Computed values

formula	case	method	remark	shortest bond from adsorbate Ga to surface Cu [Å]	shortest bond from adsorbate C to surface Cu [Å]	largest change in Ga-C bond length on adsorption [Å]	largest change in C-H bond length on adsorption [Å]
Et3Ga on the bare (100) face of Cu	molecularly adsorbed at 0.99 per nm²	r²SCAN+rVV10	partly dissociated, with a bond stretched by over 18%	2.48	2.10	0.400	0.013